Computed values

Calculations on $\mathrm{Fe_{i}}$ in beta-silicon nitride (charge q = 0, 2S = 2) with HSE06 hybrid DFT yield an on-site force constant of Fe (softest direction) of 2.6 eV/Å², an on-site force constant of Fe (intermediate direction) of 2.6 eV/Å² and an on-site force constant of Fe (stiffest direction) of 2.7 eV/Å².